## substitutional Al on an In site with added H near the amorphous Al2O3/amorphous In3GaZn2O8 interface, 0.1 Å into the amorphous Al2O3 from interface 1
HSE06 results
remark: one site in one model; includes a wider rearrangement of the stack; not checked against measurements
E_b (positive if bound) vs. interstitial H 5.3 Å into amorphous In3GaZn2O8, E_F at mid-gap of amorphous In3GaZn2O8: -0.30 eV
E_b(H) referenced to H interstitial 5.3 Å inside a-In3GaZn2O8, bound > 0, E_F = E_C of a-In3GaZn2O8: -0.30 eV